DFT results

Formula & Space group & Case & Theory & Remark & Result \\
\hline
diamond cubic Si & - & B-vacancy complex ($\mathrm{V_{Si}}$–$\mathrm{B_{Si}}$), charge -1, spin 1, about C3v symmetry, nucleus: Si with 4 Si at 2.36 to 2.37 Å, 3.97 Å from the atom with the most spin, mean of 3 alike & r2SCAN on HSE06 geometries & the isotropic part lacks core polarization & A$_{iso}$(²⁹Si) -11.7 MHz; anisotropic part b of the silicon-29 hyperfine interaction (where A∥ = a + 2b) -1.66 MHz \\
amorphous In-Ga oxide (In:Ga = 2:1) & - & Ga atom (bonded to 4 O; to 5 O without the defect; 2.45 Å from the defect) at interstitial H (charge -1; as H on metal; nearest metals In at 1.9 Å, Ga at 2.4 Å, In at 2.6 Å, Ga at 2.9 Å and In at 3.0 Å) & LAK on r2SCAN geometries & such values missed their lab check; a learned potential made the glass; usually not the lowest form at this charge & ⁷¹Ga QCC (C_Q) -18.1 MHz \\
ZrSiO$_4$ & I4$_1$/amd & N substituting for O, charge 0, spin 1/2, about Cs symmetry, nucleus: Zr with 7 O at 2.13 to 2.33 Å and 1 N at 2.28 Å, 2.28 Å from the atom with the most spin & r2SCAN on HSE06 geometries & - & ⁹¹Zr quadrupole coupling constant C$_Q$ -22.2 MHz; Voronoi spin population of the atom -0.013 electrons \\
a single Ru adatom at an A step (with a square microfacet), with Mg in every third site of its edge, of Ru(0001) & - & - & PBEsol & the adatom is metastable, as it's lower once it enters or rearranges the surface; the added element's arrangement is assumed & energy change for attachment to the step from the lower terrace, relative to the terrace site -1.171 eV \\